Calculations on CdCN$_2$ (R-3m) (applied [11-20]–[1-100] shear of +1.2%) with LDA yield a static dielectric constant of 11.
With PBEsol, we obtain for K2InGaS4 (I-4) a static dielectric constant of 11.